Calculated properties

r2SCAN meta-GGA gives an In atom (with a share of the trapped electrons; neighbours O at 2.18, 2.22, 2.34, 2.35 and 2.51 Å; nearest metal Ga at 3.11 Å; 2.2 Å from the defect) at an O vacancy holding one H (charge -1; as H on metal; the missing O was bonded to 1 In and 2 Ga; nearest metals Ga at 1.9 Å, Ga at 2.0 Å, In at 2.2 Å, In at 3.1 Å and Ga at 3.2 Å) in amorphous indium-gallium oxide (1:1 In:Ga) (remark: such values missed their lab check, which had only other elements; a learned potential made the glass; it may ionize in a larger cell; metals trap two of the electrons, and in HSE06 such forms are almost never as stable as charge +1) an indium-115 quadrupolar coupling C_Q of -184 MHz and an electric field gradient asymmetry parameter of 0.23.
r²SCAN-D4//ωB97X-D3(BJ) predicts that gaseous TiCl(NMe2)2 (name: chlorobis(dimethylamido)titanium) (remark: not checked against measurements; a ground state's spin is unsure) has an adiabatic electron affinity (EA_a) of 0.47 eV and a vertical photodetachment energy of the anion of 0.87 eV.
HSE06 hybrid DFT gives a P atom occupying a S lattice site (P(S)) in CdI2-type hafnium(IV) sulfide (remark: this charge state isn't settled) a nearest-neighbour P–S distance, charge state +3 of 2.13 Å, a Δr(P) from the lattice site, q = +3 of 1.69 Å, a nearest-neighbour P–Hf distance, charge state 0 of 2.58 Å, a Δr(P) from the lattice site, q = 0 of 0.05 Å, a nearest-neighbour P–Hf distance, charge state -1 of 2.50 Å and a Δr(P) from the lattice site, q = -1 of 0.11 Å.
r²SCAN+rVV10 predicts that the etch step F2(g) → F (on a further Si) + F (on the site's neighbour Si and the site's own Si), with the surface's Si-Si (the named bond) parted (the first reaction of F2 near the Si-Si back bond of (*Ge)(*Si)(*SiF)SiF; Ge in place of one of the site's Si neighbours) on F-Si(100) surface (2×1, 1 F on each dimer atom) (1.18 nm² cell) (remark: not checked against measurements) has a reactant adsorption energy (negative if bound) of -0.23 eV and a reaction energy from separated reactants to product of -5.85 eV.
RPBE//rev-vdW-DF2 predicts that Si(CH3)(OC(CH3)(CHC(CH3)(O)))/Cu(111) (remark: the same calculation in rev-vdW-DF2 missed its lab check) has a ΔEf [CH4(g)/SiH4(g)/H2O(g)/H2(g) reference] of 7.18 eV.
optB88-vdW//r²SCAN+rVV10 predicts that the reaction O-[C3H9Si]* + InMe3 → O-InMe2* + [C3H9Si]Me (InMe3 = trimethylindium) at a full inhibitor layer of (dimethylamino)trimethylsilane (bound by SiMe3(NMe2) + H* → SiC3H9* + C2H7N; 2.8 per nm²) on amorphous SiO2 film surface with an areal OH density of 4.1/nm² (1.45 nm² cell) (remark: not checked against measurements; one patch of a glass that a learned potential made; the slab has a lower form) has an ETS relative to the separated reactants of 1.47 eV, an activation barrier relative to the adsorbed state of 2.20 eV, a ΔEr for forming the adsorbed products from the non-interacting reactants of -0.40 eV and a net reaction energy with reactants and products at infinite separation of -0.15 eV.
HSE06-D3(BJ)//r²SCAN+rVV10 predicts that the reaction AsH3(g) → AsH2* + H* (dissociative adsorption; AsH2 goes to the Si atom and H to the P atom) at the two atoms of one dimer (bare Si and bare P) on clean Si(001) 2×1 (2.36 nm² cell) (remark: not checked against measurements; its electronic state is in doubt) has a reaction energy relative to the separated reactants of -1.74 eV.
PBEsol on rescaled r²SCAN geometries predicts that an unsupported (100) film with a thickness of 1.02 nm, made of ruthenium monosilicide (Pm-3m) (7 atomic layers, both faces Si-terminated, 300 K, current along [010]) (remark: not checked against measurements; functionals differ widely on its moments) has a ballistic conductance per unit width for a Fermi level shift of -0.2 eV of 9.54 G₀/nm, a ballistic conductance per unit width for a Fermi level shift of -0.1 eV of 11.2 G₀/nm, a ballistic conductance per unit width for a Fermi level shift of +0.1 eV of 11.1 G₀/nm and a ballistic conductance per unit width for a Fermi level shift of +0.2 eV of 10.6 G₀/nm.
TASK on r²SCAN geometries gives Fd-3m Si_(1−x)Tl_x with x = 1.56% (7.7×10²⁰ substitutional Tl atoms per cm³) (periodic array of neutral dopants, at the undoped r2SCAN lattice, no spin-orbit coupling) (remark: not checked against measurements) an Ω_cell × rms hole–dopant matrix element Mkk′ for k and k′ 0.58 Å⁻¹ apart at 0.29 eV from the band edge of 150 eV Å³.
r²SCAN-D4//ωB97X-D3(BJ) gives the dissociative attachment process e + NiHBr → H + NiBr⁻ in the gas phase (remark: not checked against measurements; a ground state's spin is unsure) a thermochemical threshold Eth(0 K) of 0.99 eV.
LAK on r²SCAN geometries predicts that an In atom (neighbours O at 2.04, 2.15, 2.16 and 2.29 Å; H at 1.85 Å; nearest metal In at 3.22 Å; 1.85 Å from the defect) at an O vacancy holding one H (charge +1; as H on metal; the missing O was bonded to 2 In, 1 Ga and 1 Zn; nearest metals In at 2.0 Å, In at 2.2 Å, Ga at 2.3 Å, Zn at 2.9 Å and Ga at 3.3 Å) in amorphous In-Ga-Zn-O (In:Ga:Zn = 3:1:2) (remark: such values missed their lab check, which had only other elements; a learned potential made the glass) has an indium-115 quadrupolar coupling C_Q of 163 MHz and an electric field gradient asymmetry parameter of 0.38.
DD-r²SCAN + one-dimensional multiphonon theory with HSE06 coupling predicts that a vacancy on the O sublattice (V(O)) in monoclinic hafnium(IV) oxide (on the O site with 4 Hf neighbours at a mean 2.20 Å, net spin 1 μB at charge +1 and 0 μB at charge 0, in a metastable form at charge +1) (remark: other routes probably dominate; such values missed their lab check badly, and real capture can be far faster) has an electron trapping cross-section at 300 K, direct multiphonon mechanism, trap charge +1 before capture of 8.5e-19 cm².
PBE0-D3(BJ)//ωB97X-D3(BJ) predicts that InH2(NiPr2) → InH(NiPr2) + H (gas phase) (remark: not checked against measurements) has a 0 K bond dissociation energy of 2.90 eV.
ωB97M-V//ωB97X-D3(BJ) predicts that the gas-phase reaction HfCl4 + Si(OH)(CH3)(OSiH3)2 → Hf(OSi(CH3)(OSiH3)2)Cl3 + HCl (second reactant: a molecular model of a silanol beside a methyl; surface modeled: a low-k organosilicate) (remark: not checked against measurements) has a ΔrH(298 K) of -19.6 kJ/mol, a reaction Gibbs free energy (T = 100 °C, p = 1 bar) of -1.9 kJ/mol, a reaction Gibbs free energy (T = 200 °C, p = 1 bar) of 3.3 kJ/mol, a reaction Gibbs free energy (T = 300 °C, p = 1 bar) of 8.4 kJ/mol and a reaction Gibbs free energy (T = 400 °C, p = 1 bar) of 13.5 kJ/mol.
r2SCAN meta-GGA predicts that a Ga atom (neighbours O at 1.83, 1.90, 2.00 and 2.03 Å; nearest metal Ga at 2.74 Å; 1.71 Å from the defect) at an O vacancy (charge +1; the missing O was bonded to 3 Ga; nearest metals Ga at 1.7 Å, Ga at 1.7 Å, Ga at 1.8 Å, Ga at 3.7 Å and Ga at 3.7 Å) in Ga2O3 in the amorphous state (remark: a learned potential made the glass; this form is never the stable one in HSE06) has a s-projected atomic spin population (PAW sphere) of 0.057 electrons, an atomic p spin population (PAW sphere) of 0.051 electrons and a d-orbital spin population in the atom's PAW sphere of 0.014 electrons.
r²SCAN with HSE06 band edges gives a Ta atom occupying a Ga lattice site (Ta(Ga)) in zinc-blende gallium monoarsenide (F-43m) (with the pure elements as reservoirs) (remark: not checked against measurements) a formation energy (EF = Eg/2) of 2.29 eV and a defect charge state q (EF at midgap) of 0.00 e.
PBEsol ΔSCF on r²SCAN+rVV10 geometries gives a Si atom (bonded to 2 H, and to 2 Ru of the surface) of intact adsorbed SiH2 on bare RuAl(110) surface (coverage 1.00 per nm²) (remark: not checked against measurements; at best metastable, as a reacted form is lower) a ΔEB(Si 2p3/2) relative to Si bound to 2 H in SiH2(g), with the adsorbate-free work function φ added to the Fermi-referenced EB of -4.80 eV.
r²SCAN+rVV10 predicts that the reaction BCl3 → BCl2* + Cl* (dissociative adsorption) on bare a-InGaZnO4 (1.16 nm² cell) (remark: one patch of a glass that a learned potential made; charges from the smooth valence density) has a total Bader charge of the atoms that came from the gas (with the products adsorbed) of 0.21 e.
PBEsol on rescaled r²SCAN geometries predicts that an unsupported (110) film with a thickness of 0.73 nm, made of metallic silver (Fm-3m) (5 atomic layers, 300 K, current along [1-10]) (remark: not checked against measurements) has a ballistic conductance per unit width for a Fermi level shift of -0.2 eV of 8.78 G₀/nm, a ballistic conductance per unit width for a Fermi level shift of -0.1 eV of 8.93 G₀/nm, a ballistic conductance per unit width for a Fermi level shift of +0.1 eV of 9.14 G₀/nm and a ballistic conductance per unit width for a Fermi level shift of +0.2 eV of 9.08 G₀/nm.
PBEsol (partly with r²SCAN force constants) + T-matrix and Boltzmann transport gives interstitial B in C (Fd-3m) (charge +1, no free-carrier scattering, 1e20 defects/cm³, 300 K, relaxation-time approximation) (remark: the same calculation in r2SCAN missed its lab check on dopants that give free carriers; from a small supercell, whose images affect the defect strongly) a frequency up to which the spectral thermal conductivity integrates to 50% of κ_lat of 4.6 THz and a phonon mean free path Λ corresponding to a normalized cumulative thermal conductivity of 50% of 1300 nm.
RPBE ΔSCF on r²SCAN+rVV10 geometries gives a C atom (bonded to 3 H and C) of intact adsorbed Pt(MeCp)Me3 on Ir(111) (clean surface) (coverage 0.98 per nm²) (remark: its lab check passed, but had no case like this) a C 1s core-level binding energy (CLBE, Fermi-level reference, aligned to one measured peak) of 284.66 eV.
PBE0-D3(BJ) predicts that gaseous WCl5 (10 Pa in 100 Pa of N2) (remark: not checked against measurements; spin-orbit coupling is treated only roughly; a ground state's spin is unsure) has an equilibrium monomer fraction at 100 °C (log10, fraction of formula units) of 0.0, an equilibrium monomer fraction at 200 °C (log10, fraction of formula units) of 0.0, an equilibrium monomer fraction at 300 °C (log10, fraction of formula units) of 0.0 and an equilibrium monomer fraction at 400 °C (log10, fraction of formula units) of 0.0.
optB88-vdW//r²SCAN+rVV10 gives the reaction [C6H6N]* + Mo(C6H6)2 → [C6H6N]Mo(C6H6)* + C6H6 at a full inhibitor layer of aniline (bound by aniline + OH* → C6H6N* + H2O; 4.5 per nm²), less one molecule per cell, on amorphous Al2O3 with 7.2 OH per nm² (1.11 nm² cell) (remark: not checked against measurements; a structure isn't fully relaxed; from a constrained structure, not a true saddle; one patch of a glass that a learned potential made; the slab has a lower form; the true top may be higher) an ETS relative to the separated reactants of 1.57 eV.
BEEF-vdW on rescaled rev-vdW-DF2 geometries gives substitutional Ti at the Co site 0.2 Å below the Al/Co-terminated CoAl(110) surface (remark: the same calculation in rev-vdW-DF2 missed its lab check on pure metals) a substitution energy of Ti for Co relative to solid Ti and ferromagnetic bulk Co of 0.59 eV and a segregation energy ΔE_seg referenced to a like site 4.1 Å beneath the surface (negative values favour this site) of -1.05 eV.